Computed values

1. amorphous Al2O3 with 7.2 OH per nm², tricarbonyl(cycloheptatriene)molybdenum adsorbed on a full inhibitor layer of (dimethylamino)trimethylsilane (bound by SiMe3(NMe2) + H* → SiC3H9* + C2H7N; 2.7 per nm²), less one molecule per cell,, 1.11 nm² cell: HSE06-D3(BJ)//r²SCAN+rVV10 (remark: not checked against measurements; one patch of a glass that a learned potential made; the slab has a lower form) molecular adsorption energy (negative if bound) -1.03 eV
2. bare Ru(0001) slab, hexafluoroacetylacetone (enol) adsorbed, 1.01 nm² cell: rev-vdW-DF2//r²SCAN+rVV10 (remark: this method missed its lab check on desorption) molecular adsorption energy (negative if bound) -2.21 eV
3. a-Si3N4 slab terminated by NH2 (4.3 nm⁻²) and NH (4.3 nm⁻²), HfCl4 adsorbed on a full inhibitor layer of benzenethiol (bound by PhSH + NH2* → C6H5S* + NH3; 3.4 per nm²), 1.16 nm² cell: optB88-vdW//r²SCAN+rVV10 (remark: not checked against measurements; one patch of a glass that a learned potential made; the slab has a lower form) molecular adsorption energy (negative if bound) -0.59 eV
4. bare W(110) slab, HfCl4 adsorbed, 1.13 nm² cell: rev-vdW-DF2//r²SCAN+rVV10 (remark: this method missed its lab check on desorption) molecular adsorption energy (negative if bound) -2.74 eV
5. amorphous TiO2 with 4.1 OH per 100 Å² of surface, MoO2Cl2 adsorbed on a full inhibitor layer of aniline (bound by aniline + OH* → C6H6N* + H2O; 2.7 per nm²), less one molecule per cell,, 1.46 nm² cell: HSE06-D3(BJ)//r²SCAN+rVV10 (remark: not checked against measurements; one patch of a glass that a learned potential made) molecular adsorption energy (negative if bound) -1.56 eV
6. clean (001) surface of C54-TiSi2, Mo(CO)6 adsorbed, 1.57 nm² cell: r²SCAN+rVV10 (remark: not checked against measurements; includes a rearrangement of the surface; the adsorbed molecule has a nearly broken bond; the slab has a lower form) molecular adsorption energy (negative if bound) -3.13 eV
7. hydroxylated m-ZrO2(-111) with 4.5 bridging OH/nm², bis(ethylcyclopentadienyl)ruthenium adsorbed on a full inhibitor layer of (dimethylamino)trimethylsilane (bound by SiMe3(NMe2) + H* → SiC3H9* + C2H7N; 3.0 per nm²), 1.33 nm² cell: HSE06-D3(BJ)//r²SCAN+rVV10 (remark: not checked against measurements) molecular adsorption energy (negative if bound) -0.66 eV
8. amorphous SiO2 with 4.1 OH per 100 Å² of surface, butyltrihydroxysilane adsorbed, 1.45 nm² cell: rev-vdW-DF2//r²SCAN+rVV10 (remark: not checked against measurements; one patch of a glass that a learned potential made; the slab has a lower form) molecular adsorption energy (negative if bound) -1.30 eV
9. 4H-SiC(0001), with one OH on each top Si atom, RuO4 adsorbed, 0.98 nm² cell: optB88-vdW//r²SCAN+rVV10 (remark: not checked against measurements; an electron probably moves on adsorption; on the hexagonally stacked one of this polytype's two terraces) molecular adsorption energy (negative if bound) -0.40 eV
10. bare Mo(110) slab, MoOF4 adsorbed on a full inhibitor layer of aniline (bound by aniline → C6H6N* + ½ H2; 2.6 per nm²), less one molecule per cell,, 1.54 nm² cell: optB88-vdW//r²SCAN+rVV10 (remark: not checked against measurements) molecular adsorption energy (negative if bound) -4.36 eV
11. amorphous HfO2 with 6.7 OH per 100 Å² of surface, bis(ethylcyclopentadienyl)ruthenium adsorbed on a full inhibitor layer of ethanol (bound by EtOH + OH* → C2H5O* + H2O; 5.9 per nm²), less one molecule per cell,, 1.19 nm² cell: ωB97M-V//r²SCAN+rVV10 (remark: not checked against measurements; one patch of a glass that a learned potential made) molecular adsorption energy (negative if bound) -1.04 eV
12. TiN (100), bare, bis(cyclopentadienyl)ruthenium adsorbed on a full inhibitor layer of aniline (bound by aniline → C6H6N* + ½ H2; 4.5 per nm²), less one molecule per cell,, 1.78 nm² cell: optB88-vdW//r²SCAN+rVV10 (remark: not checked against measurements) molecular adsorption energy (negative if bound) -1.50 eV